Computed values

α-cristobalite SiO₂(101) surface with 4.9 single silanol groups/nm², reaction In-O-H* + ZrCl4 → In-O-ZrCl3* + HCl (next cycle's ligand exchange; following O-H* + InMe3 → O-InMe2* + CH4 and then O-InMe2* + H2O → O-InMe(OH)* + CH4 and then O-InMe(OH)* + H2O → O-In(OH)2* + CH4; the grafted In is bonded to one O and one OH of the surface), 1.63 nm² surface cell by r2SCAN+rVV10 (remark: this method missed its lab check on barriers; a lower path may exist; the starting surface has a lower form) → intrinsic activation energy (adsorbed state to transition state) 1.25 eV, energy of the activated complex with the isolated reactants taken as zero -0.84 eV, E(TS) − E(adsorbed products) 0.02 eV, maximum rise in energy from any state to a later one on the full reaction and desorption profile 1.57 eV